Simulation summary

With r²SCAN-D4//ωB97X-D3(BJ), we obtain for dissociative electron attachment to gas-phase PtO(OH)<sub>2</sub> yielding Pt(OH)<sub>2</sub>⁻ + O (remark: not checked against measurements) a 0 K thermochemical limit for the reaction of 1.16 eV.
With PBE0-D3(BJ)//ωB97X-D3(BJ), we obtain for the gas-phase dissociative ionization e⁻ + CMe4 → tBu + CH3⁺ + 2 e⁻ (parent molecule: neopentane) a 0 K thermochemical limit for the reaction of 13.46 eV.